Calculations on the (0001) surface of CmCl3 (space group P63/m) (4.1 Å film) with GGA-PBEsol yield a magnetization M of 1.75 Bohr magnetons per atom.
With vdW-DF2, we obtain for As substituting for N in Sc3AlN2 (space group P63/mmc) (1 in 16) a N(E) within ~0.4 eV of E$_{F}$ of 0.375 states/eV per atom.
With MS2, we obtain for Cl$_\text{I}$ in a sheet of ordered AuBr$_{0.5}$I$_{0.5}$ (1-in-9 replacement) (remark: doubtful) an EA of 2.92 eV.
Calculations on a neutral H interstitial in Mo3Ni2N (space group P4132) (24-atom cell, from the pure elements) with MACE-MPA-0 (machine-learned potential) yield a formation enthalpy of 0.09 eV.
Calculations on an isolated sheet of Hf$_{3}$TiS$_{2}$Se$_{6}$ (space group C2) (1 layer thick) with vdW-DF-C09 (remark: doubtful: it includes the strain energy of another functional's geometry) yield a heat of formation of -1.33 eV per atom.
With r²SCAN, we obtain for Cs₂AgIrCl₆(110) surface (space group Fm3̄m) (d_slab = 14.2 Å) a computed band gap E$_{g}$ of 0.69 eV.
Calculations on Ge$_\text{O}$ in Fe$_{2}$O$_{3}$ (space group R$\bar{3}$c) (1-in-24 replacement) with r²SCAN (remark: doubtful: it includes the strain energy of another functional's geometry) yield a ΔE$_{sub}$ of 2.84 eV.
With HSEsol, we obtain for the (100) surface of Ti4Mo3 (space group C2/m) (9.5 Å film) a N(E) within ~0.2 eV of E$_{F}$ of 0.841 states/eV per atom.
With rev-vdW-DF2, we obtain for an isolated sheet of ordered W$_{0.75}$Mo$_{0.25}$S$_{2}$ (space group Pm) (1 layer thick) an EA of 4.16 eV.
With HSE, we obtain for the (100) surface of Li4IrO5 (space group I4/m) (9.9 Å film) a N(E) within ~0.2 eV of E$_{F}$ of 0.350 states/eV per atom.
Calculations on Heusler HfPd$_{2}$Al with GGA-PBEsol yield a mean atomic volume of 16.0 Å³/atom.
Calculations on BaSn$_{5}$Te$_{6}$ (space group C2/m) with LDA (remark: doubtful) yield a m$_{e}$* of 0.13 m0.
Calculations on Sn$_\text{Bi}$ in Sr$_{4}$PBiO (space group I4mm) (1-in-5 replacement) with GGA-PBEsol (remark: doubtful) yield a ΔE$_{sub}$ of 1.34 eV.
With r²SCAN, we obtain for Br$_\text{Te}$ in Y$_{5}$Te (space group P4/mmm) (1-in-4 replacement) an a-axis lattice constant of 3.805 Å, a c of 12.89 Å, a mean dopant–neighbour distance over the 8 closest atoms of 3.261 Å and a ΔV/V (per-atom volumes) of 0.483 %.
Calculations on Se$_\text{Te}$ in AgGaSTe (space group I2$_{1}$2$_{1}$2$_{1}$) (1-in-8 replacement) with PET-OMAD-S+D3(BJ) (machine-learned potential) yield a ΔE$_{sub}$ of -0.50 eV.
With BEEF-vdW, we obtain for the (001) surface of La3Ni3Ge2 (space group Cmcm) (7.9 Å film) a N(E) within ~0.2 eV of E$_{F}$ of 0.974 states/eV per atom.